Computed values

At the HSE06 level, an Au dopant on a Ga site in zinc blende GaAs (charge 0, spin 1, about C3v symmetry, nucleus: As with 3 Ga at 2.42 to 2.43 Å and 1 Au at 2.47 Å, 2.47 Å from the atom with the most spin) (remark: the ground state is unsure; sensitive to the k-mesh; rough, as it's sensitive to the k-mesh) shows a ⁷⁵As nuclear quadrupole coupling constant of -56.9 MHz and a η_Q of 0.00.

According to PBEsol on HSE06 geometries, a B dopant on a C site paired with an As dopant on a Si site in 4H-SiC (4H polytype, charge +1, spin 1/2, on the quasi-cubic site of C and the quasi-cubic site of Si, about C1 symmetry, nucleus: As with 3 C at 1.93 Å and 1 B at 1.94 Å, part of the defect, 1.94 Å from the atom with the most spin) (remark: probably depends on the cell's size) has a ⁷⁵As nuclear quadrupole coupling constant of -103 MHz and a net spin within the atom's Voronoi cell of 0.002 electrons.